Simulation summary

With r²SCAN, we obtain for cubic BaVO3 a density of 6.44 g/cm3, a decomposition energy ΔEd (compound minus competing phases) of 79 meV atom⁻¹, a cohesive energy of 6.00 eV/atom and a density of states at the Fermi level of 0.30 per eV per atom.